| Compound | Space group | System | Functional | DOS near EF (about ±0.4 eV) [states/eV per atom] |
|---|---|---|---|---|
| rhombohedral PtTe | R-3m, No. 166 | gold dopant on a platinum site (AuPt), 1 in every 14 substituted | PBE+D3(BJ) | 0.449 |